Calculated properties

r²SCAN+rVV10 run on Cs3CaNp3S8 (space group R-3m, #166) finished: field gradient Vzz (Cs) = -13.5 ×10²¹ V/m², field gradient's asymmetry (Cs) = 0.70, quadrupole coupling size (Cs) = 1.12 MHz, highest NQR line (Cs) = 0.228 MHz, field gradient Vzz (Ca) = 1.24 ×10²¹ V/m², field gradient's asymmetry (Ca) = 0.00
DFT (r2SCAN) run on Zr4CuSi4 (space group C2/m) finished: field gradient Vzz (Cu) = -3.11 ×10²¹ V/m², field gradient's asymmetry (Cu) = 0.08, quadrupole coupling size (Cu) = 16.5 MHz, highest NQR line (Cu) = 8.27 MHz
r²SCAN+rVV10 run on Rb2Rh3Se4 (space group Fmmm, #69) finished: field gradient Vzz (Rb) = -2.41 ×10²¹ V/m², field gradient's asymmetry (Rb) = 0.64, quadrupole coupling size (Rb) = 7.78 MHz, highest NQR line (Rb) = 4.15 MHz, field gradient Vzz (Se) = -8.30 ×10²¹ V/m², field gradient's asymmetry (Se) = 0.08
r²SCAN+rVV10 run on PaP2O6F2 (space group P-3m1, #164) finished: field gradient Vzz (P) = 5.97 ×10²¹ V/m², field gradient's asymmetry (P) = 0.00, field gradient Vzz (O) = 9.16 ×10²¹ V/m², field gradient's asymmetry (O) = 0.16, quadrupole coupling size (O) = 5.67 MHz, highest NQR line (O) = 1.69 MHz
DFT (r2SCAN) run on MgGa7 (space group Fm-3m) finished: field gradient Vzz (Mg) = 0.00 ×10²¹ V/m²
DFT (r2SCAN) run on Au2In (space group Cmc2_1, #36) finished: field gradient Vzz (In) = -7.46 ×10²¹ V/m², field gradient's asymmetry (In) = 0.49, quadrupole coupling size (In) = 139 MHz, highest NQR line (In) = 22.8 MHz
r²SCAN+rVV10 run on Ba2MnZrS5 (space group Cmc21) finished: field gradient Vzz (Mn) = 5.91 ×10²¹ V/m², field gradient's asymmetry (Mn) = 0.39, quadrupole coupling size (Mn) = 47.2 MHz, highest NQR line (Mn) = 13.8 MHz, field gradient Vzz (Zr) = -8.41 ×10²¹ V/m², field gradient's asymmetry (Zr) = 0.50
DFT (r2SCAN) run on Mg3CoAl3Si2 (space group P-62m, #189) finished: field gradient Vzz (Mg) = -0.97 ×10²¹ V/m², field gradient's asymmetry (Mg) = 0.50, quadrupole coupling size (Mg) = 4.66 MHz, highest NQR line (Mg) = 1.34 MHz, field gradient Vzz (Co) = 5.11 ×10²¹ V/m², field gradient's asymmetry (Co) = 0.00
DFT (r2SCAN) run on NiRu3P8 (space group P2/m, #10) finished: field gradient Vzz (Ni) = 3.29 ×10²¹ V/m², field gradient's asymmetry (Ni) = 0.07, quadrupole coupling size (Ni) = 12.9 MHz, highest NQR line (Ni) = 6.46 MHz
r²SCAN+rVV10 run on C12H12Cl2CuN4O10 (space group P-1, #2) finished: field gradient Vzz (Cu) = -7.57 ×10²¹ V/m², field gradient's asymmetry (Cu) = 0.60, quadrupole coupling size (Cu) = 40.3 MHz, highest NQR line (Cu) = 21.3 MHz, field gradient Vzz (Cl) = -0.80 ×10²¹ V/m², field gradient's asymmetry (Cl) = 0.86
DFT (r2SCAN) run on RbPaIrO6 (space group Imma, #74) finished: field gradient Vzz (Rb) = 0.23 ×10²¹ V/m², field gradient's asymmetry (Rb) = 0.46, quadrupole coupling size (Rb) = 0.732 MHz, highest NQR line (Rb) = 0.379 MHz
r²SCAN+rVV10 run on C12H14CdCl2N2 (space group P2_1/c, #14) finished: field gradient Vzz (N) = -7.13 ×10²¹ V/m², field gradient's asymmetry (N) = 0.25, quadrupole coupling size (N) = 3.52 MHz, highest NQR line (N) = 2.86 MHz, field gradient Vzz (Cd) = -7.25 ×10²¹ V/m², field gradient's asymmetry (Cd) = 0.11
DFT (r2SCAN) run on K2AgCl2F2 (space group Cmce, #64) finished: field gradient Vzz (K) = -0.87 ×10²¹ V/m², field gradient's asymmetry (K) = 0.28, quadrupole coupling size (K) = 1.27 MHz, highest NQR line (K) = 0.643 MHz, field gradient Vzz (Ag) = -9.21 ×10²¹ V/m², field gradient's asymmetry (Ag) = 0.23
r²SCAN+rVV10 run on In6ICl5 (space group C2/m, #12) finished: field gradient Vzz (I) = 11.9 ×10²¹ V/m², field gradient's asymmetry (I) = 0.21, quadrupole coupling size (I) = 199 MHz, highest NQR line (I) = 59.1 MHz
r²SCAN+U run on Ce6NbO12 (space group R-3, #148) finished: field gradient Vzz (Nb) = 8.30 ×10²¹ V/m², field gradient's asymmetry (Nb) = 0.00, quadrupole coupling size (Nb) = 64.2 MHz, highest NQR line (Nb) = 10.7 MHz
r²SCAN+rVV10 run on BaAgInTe3 (space group P2_1/m, #11) finished: field gradient Vzz (Ag) = -2.77 ×10²¹ V/m², field gradient's asymmetry (Ag) = 0.36, field gradient Vzz (Ba) = 3.38 ×10²¹ V/m², field gradient's asymmetry (Ba) = 0.35, quadrupole coupling size (Ba) = 19.3 MHz, highest NQR line (Ba) = 9.85 MHz